With GGA-PBEsol, we obtain for a slab cut parallel to the (001) plane of WCr (about 12 Å thick, with V for the outermost W) (remark: doubtful) a work function of 3.7 eV.
Calculations on the (0 0 1) surface of CsKO [C2/m] (13.5 Å film) with GGA-PBEsol yield a mean distance to the nearest neighbour of 2.632 Å, a distance between the film's outermost nuclei of 12.48 Å and a shortest distance between two atoms of 2.576 Å.
Calculations on the (1 0 0) surface of YCuBC [P4/nmm] (5.3 Å film) with HSE (remark: doubtful) yield a work function of 3.7 eV.
Calculations on Cd substituting for Au (site 2 of 3) in BaAu12 [C2/m] (1 in 24) with GGA-PBEsol yield a substitution energy of -0.5 eV.
Calculations on the (010) surface of Ga5Ge [Cmmm] (11.9 Å film) with HSE yield a computed band gap of 0.0 eV.
With r²SCAN+rVV10, we obtain for a neutral S vacancy (next to 1 Cr and 2 Ta) in Ta2CrS6 [C2/m] (36-atom cell) (remark: doubtful: the cell isn't fully relaxed) a density of states within about 0.4 eV of the Fermi level of 0.245 states/eV per atom, a spin polarisation near the Fermi level of -31.52 %, a net spin moment of the cell of 10.28 μB and a largest spin moment on one atom of 2.748 μB.
With r²SCAN, we obtain for a Pd substitutional on Rh (site 2 of 3) in La2Rh4AgAs3 [C222] (1 in 12) a lattice constant a of 5.991 Å, a lattice constant b of 6.011 Å, a lattice constant c of 10.51 Å, a mean distance from the doped site to its 4 nearest neighbours of 2.562 Å and a change in volume per atom of 0.607 %.
Calculations on I substituting for Se (5-fold site) in CaY2Se4 [P2/m] (1 in 16) with DFT-LDA (remark: doubtful: it includes the strain energy of another functional's geometry) yield a substitution energy of 0.7 eV.
With GGA-PBEsol, we obtain for the (0 0 1) surface of Gd2CoAl4Ge2 [I4/mmm] (9.7 Å film) a mean distance to the nearest neighbour of 2.610 Å, a distance between the film's outermost nuclei of 6.950 Å and a shortest distance between two atoms of 2.414 Å.
With optB88-vdW, we obtain for the (1 0 0) surface of IrIn5 [I4/mcm] (10.6 Å film) a work function of 4.0 eV.
With r²SCAN, we obtain for a neutral Hf vacancy (site 1 of 2) in Pb3Hf2SnO9 [P3m1] (30-atom cell, from the pure elements) a formation energy of 16.4 eV.
With HSE, we obtain for a slab cut parallel to the (010) plane of Au2Zn2Al (about 14 Å thick (on the ordered crystal's own axes), with Cu for the outermost Au) a computed band gap of 0.0 eV.
Calculations on a neutral Zn vacancy (site 3 of 5) in HgZn5S6 [P3m1] (36-atom cell, from the pure elements) with DFT-LDA (remark: doubtful: it includes the strain energy of another functional's geometry) yield a formation energy of 4.1 eV.
With r²SCAN+rVV10, we obtain for a Br substitutional on S (site 4 of 4) in ZrMoS4 [P-3m1] (1 in 32) a substitution energy of 0.7 eV.
With GGA-PBEsol, we obtain for Ag2CdSiS4 [I-42m] an elastic Debye temperature of 239.2 K.
With DFT-LDA, we obtain for the (11-20) surface of CaLaPTe [R3m] (19.5 Å film) an electron affinity of 3.6 eV.
With r²SCAN, we obtain for Mo substituting for Ti in Zn2TiO4 [P4322] (1 in 4) a lattice constant a of 6.022 Å, a lattice constant c of 8.466 Å, a mean distance from the doped site to its 6 nearest neighbours of 2.039 Å and a change in volume per atom of 1.194 %.
With GGA-PBEsol, we obtain for the (100) surface of VNi2Ga [I4/mmm] (7.8 Å film) a density of states within about 0.2 eV of the Fermi level of 0.993 states/eV per atom.
Calculations on the (0 1 0) surface of Zr2Ru3PdSi3 [Amm2] (5.4 Å film) with PET-OMAD-S (machine-learned potential) yield a surface energy of 2.5 J/m2.
With rVV10, we obtain for BaVO3 [R-3m] a density of states within about 0.4 eV of the Fermi level of 0.395 states/eV per atom.
With GGA-PBEsol, we obtain for ordered Mg0.5Zn0.5S0.5Se0.5 [Pm] a highest zone-centre vibration of the computed cell of 354.2 cm⁻¹ and an energy of mixing from Zn2SSe and Mg2SSe in the Pmn21 structure of 15.40 meV/atom.
With r²SCAN, we obtain for TaW2MoP4 [P-6m2] a lattice constant a of 3.253 Å, a lattice constant c of 12.89 Å, a density of 10.81 g/cm³, a mean distance to the nearest neighbour of 2.465 Å and a shortest distance between two atoms of 2.454 Å.
Calculations on the (110) surface of Pt3Ni7 [Pmm2] (8.4 Å film) with PET-OMat-S (machine-learned potential) yield a surface energy of 1.8 J/m2.
Calculations on the (0 0 1) surface of Rb2SbF5 [Cmcm] (16.9 Å film) with HSE yield a computed smallest direct gap of 5.451 eV.
Calculations on a Pd substitutional on Nb in 2H-NbS2 (1 in 8) with vdW-DF-cx yield a density of states within about 0.4 eV of the Fermi level of 0.518 states/eV per atom.
With r²SCAN, we obtain for a (10-10) film of CsMo3Te3 (about 9 Å thick, with Rb for the outermost Cs) (remark: doubtful) a work function of 3.0 eV.
With r²SCAN, we obtain for Ti2Mo [I4/mmm] a volume of 16 Å³/atom.
Calculations on the (0 1 0) surface of Cs2SnHg2Te4 [C2/m] (7.0 Å film) with sX-LDA yield a computed band gap of 1.4 eV.
With r²SCAN+SOC, we obtain for an In substitutional on Au in Sr3Pt7Au2 [C2/m] (1 in 6) a density of states within about 0.4 eV of the Fermi level of 0.504 states/eV per atom.
Calculations on a nanosheet of tetragonal BiOBr (1 layer) with DFT-LDA yield an electron affinity of 5.0 eV.
With HSE, we obtain for a neutral Pb vacancy (site 2 of 2) in MgPb3S4 [R-3m] (32-atom cell) a computed widest gap near the Fermi level of 0.848 eV and a computed gap between filled and empty levels of 0.000 eV.
Calculations on Nb2Mo2AlC3 [P6_3/mmc] with v2-sregTM yield a density of states within about 0.4 eV of the Fermi level of 0.467 states/eV per atom.